When an In atom (bonded to 6 O at 2.13 to 2.37 Å) in amorphous In-Zn mixed oxide with a molar In-to-Zn ratio of 1:1 (defect-free, quenched sample 3) is calculated with LAK on r2SCAN geometries (remark: such values missed their lab check, which had only other elements; a learned potential made the glass), the nuclear quadrupole interaction constant C_Q(¹¹⁵In) is 218 MHz.

When the Ge–I pair (neutral atoms, isolated) (lowest electronic state found, positive if the I end is positive) is calculated with scalar-relativistic r2SCAN, the electric dipole moment μ(r = 1.3 Å) is 2.45 D, the electric dipole moment μ(r = 1.4 Å) is 2.52 D, the electric dipole moment μ(r = 1.5 Å) is 2.53 D, the electric dipole moment μ(r = 1.6 Å) is 2.46 D, the electric dipole moment μ(r = 1.8 Å) is 2.08 D and the electric dipole moment μ(r = 2 Å) is 1.38 D.

We ran r2SCAN on Se-doped GaN (P63mc, 2.08% of N sites substituted, 9.2×10²⁰ cm⁻³) (periodic array of neutral dopants, at the undoped r2SCAN lattice, no spin-orbit coupling) (remark: not checked against measurements) and found that its Fermi velocity relative to that of the undoped band, corrected for supercell zone folding is 0.99, its spectral weight of the band crossing E_F after unfolding is 95 %, its selenium admixture in the band at the Fermi energy is 0.6 % and its percentage contribution of the replaced atom to the undoped band at the Fermi level is 1.4 %.

We ran r2SCAN on HSE06 geometries on a pair made of hydrogen in an interstitial position and a vacant nitrogen site (H_i–Va_N) in h-boron nitride (space group P6_3/mmc) (at the measured lattice, charge -1, spin 1/2, about Cs symmetry, nucleus: B with 2 N at 1.48 to 1.58 Å and 1 B at 1.86 Å, with the most spin, mean of 2 alike) (remark: in a test radical the isotropic part was over 25% off the all-electron value) and found that its isotropic hyperfine parameter a for ¹¹B is 36.8 MHz and its ¹¹B anisotropic hyperfine constant b (A∥ = a + 2b) is 21.3 MHz.